aqueous [La(C2H5O7P2)(H2O)5], dodecahedral, singlet, ligand bound by 3 phosphoryl O, protonated at alcohol O and phosphoryl O; ligand, in any protonation state: 1-hydroxyethane-1,1-diphosphonate | ωB97M-V/SMD//B3LYP-D4 with 12 explicit outer waters | total intrinsic atomic orbital (IAO) charge on the outer waters -0.04 e
uncharged aqueous species [Hg(NO₃)(OH)(H₂O)₃], square pyramidal, singlet, ligand bound by 1 O; ligand, in any protonation state: nitrate | ωB97M-V/SMD//B3LYP-D4 with 12 explicit outer waters | total intrinsic atomic orbital (IAO) charge on the outer waters 0.02 e
uncharged aqueous species [Mn(H₃SiO₄)₂(H₂O)₄], octahedral, sextet, ligand bound by 2 O, protonated at O ×6; ligand, in any protonation state: silicate | ωB97M-V/SMD//B3LYP-D4 with 12 explicit outer waters | total intrinsic atomic orbital (IAO) charge on the outer waters 0.24 e
Sr(C₂H₇O₇P₂)(H₂O)₆⁺ (aq), square antiprismatic, singlet, ligand bound by 2 phosphoryl O, protonated at alcohol O and phosphoryl O ×3; ligand, in any protonation state: 1-hydroxyethane-1,1-diphosphonate | ωB97M-V/SMD//B3LYP-D4 with 12 explicit outer waters | total intrinsic atomic orbital (IAO) charge on the outer waters 0.50 e
[Ce(C₂H₇O₇P₂)(H₂O)₇]³⁺ complex in water, tricapped trigonal prismatic, singlet, ligand bound by 2 phosphoryl O, protonated at alcohol O and phosphoryl O ×3; ligand, in any protonation state: 1-hydroxyethane-1,1-diphosphonate | ωB97M-V/SMD//B3LYP-D4 with 12 explicit outer waters | total intrinsic atomic orbital (IAO) charge on the outer waters 0.98 e
aqueous [Fe(C2H4NO2)3], octahedral, sextet, ligand bound by 3 amine N and 3 carboxyl O; ligand, in any protonation state: glycinate | ωB97M-V/SMD//B3LYP-D4 with 12 explicit outer waters | total intrinsic atomic orbital (IAO) charge on the outer waters -0.19 e
aqueous [Cu(C6H4O2)2]³⁻, roughly seesaw, singlet, ligand bound by 4 phenolic O; ligand, in any protonation state: catecholate | ωB97M-V/SMD//B3LYP-D4 with 12 explicit outer waters | total intrinsic atomic orbital (IAO) charge on the outer waters -0.86 e
[Au(C₃H₄N₂)₂(H₂O)₂]³⁺ complex in water, square planar, singlet, ligand bound by 2 ring N, protonated at ring N ×2; ligand, in any protonation state: imidazole | ωB97M-V/SMD//B3LYP-D4 with 12 explicit outer waters | total intrinsic atomic orbital (IAO) charge on the outer waters 0.71 e
Cu(C₆H₁₂NO₄)(H₂O)₂⁺ (aq), octahedral, doublet, ligand bound by 2 alcohol OH, 1 amine N and 1 carboxyl O, protonated at coordinated alcohol O ×2; ligand, in any protonation state: bicinate | ωB97M-V/SMD//B3LYP-D4 with 12 explicit outer waters | total intrinsic atomic orbital (IAO) charge on the outer waters 0.20 e